DFT results

compound & symmetry & functional & shear elastic modulus [GPa] & Young's modulus [GPa] & Poisson's ratio ν & volumetric mass density [g/cc] & hydrostatic bulk modulus [GPa] & elastic anisotropy index Aᵁ & experiment \\
\hline
chromium titanium sulfide CrTi₂S₄ & C2/m, monoclinic & r²SCAN & 54.6 & 132 & 0.21 & 3.85 & 75.3 & 0.33 & - \\
lanthanum palladium silicide LaPdSi₃ & I4mm, tetragonal & r²SCAN & 58.3 & 149 & 0.28 & 5.95 & 112 & 0.14 & - \\
Ta3NbMn2 & P4/mmm & r²SCAN & 89.5 & 237 & 0.32 & 13.3 & 224 & 0.10 & - \\
cesium holmium zinc telluride CsHoZnTe₃ & Cmcm, orthorhombic & r2SCAN+rVV10 & 15.3 & 37.6 & 0.23 & 5.86 & 22.1 & 1.1 & density = 5.847 g/cm³ (orthorhombic, 153 K, calculated from X-ray cell) \\
half-Heusler TiNiGe & - & r²SCAN & 94.1 & 236 & 0.25 & 6.71 & 160 & 0.07 & TiNiGe (NiTiSi type, Pnma): density = 7.11 g/cm³ (293 K, X-ray density, X-ray diffraction) \\
BaAuIn₄ intermetallic & Cmcm, orthorhombic & r²SCAN & 24.0 & 61.8 & 0.28 & 8.16 & 47.4 & 0.64 & - \\
Tl₂Pb(SeO₄)₂ & R3̄m, rhombohedral & r2SCAN+rVV10 & 14.1 & 38.5 & 0.36 & 7.21 & 47.1 & 0.39 & - \\
C₁₃H₁₂N₄O & P2₁, monoclinic & r2SCAN+rVV10 & 3.8 & 10.4 & 0.36 & 1.43 & 11.1 & 2.2 & - \\
DyRu2Zn20 & Fd-3m & r²SCAN & 61.3 & 154 & 0.26 & 8.00 & 107 & 0.04 & - \\
NiTi₂O₂(PO₄)₂ & P2₁/c, monoclinic & r2SCAN+U & 64.4 & 163 & 0.26 & 3.63 & 107 & 0.46 & - \\
Y5Sn3S & P63/mcm & r²SCAN & 53.3 & 129 & 0.21 & 5.86 & 72.2 & 0.12 & - \\
Ti₁₂In₃Ga intermetallic & P4/mmm, tetragonal & r²SCAN & 38.4 & 102 & 0.33 & 5.63 & 102 & 7.9 & - \\